Crystal; Space group; Case; Method; Remark; Result
rutile tin dioxide; P42/mnm, tetragonal; point defect In_Sn; PBE0; -; "(+1/0) donor level above the valence band 0.66 eV; acceptor ionization energy (0/−1) 0.92 eV"
Nb2O2(Se2O5)(SeO3)2; Pc, monoclinic; point defect Ta_Nb, Wyckoff position 2a (0.35, 0.49, 0.89); r²SCAN with HSE06 band edges; Its formation energy is below zero at every Fermi level, so either the crystal takes up this defect in bulk, or a competing phase that would limit it isn't listed; "number of singly occupied orbitals in the +3 charge state 1; number of singly occupied orbitals in the +2 charge state 0.00; number of singly occupied orbitals in the +1 charge state 1; number of singly occupied orbitals in the 0 charge state 0.00"
sillimanite (Al2SiO5); -; point defect V_Al, Wyckoff position 4a (0, 0, 0); r²SCAN with HSE06 band edges; -; "ZPL position for electron capture by a center of charge -2 3.02 eV; structural relaxation energy after a defect of charge -2 captures an electron 1.47 eV; average phonon energy ⟨ħω⟩ for electron trapping at a defect of charge -2 77 meV; lower bound on the electron–phonon coupling strength (Huang–Rhys S) for electron capture at defect charge -2 19.1; classical barrier for nonradiative electron capture in the -2 charge state 0.40 eV; vertical emission energy for radiative electron capture by the -2 state 1.54 eV"
CdBeTe2; I-42d, tetragonal; point defect In_Cd; r²SCAN+rVV10 with HSE06 band edges; -; "number of singly occupied orbitals in the +1 charge state 0.00; number of singly occupied orbitals in the 0 charge state 1; number of singly occupied orbitals in the -1 charge state 0.00"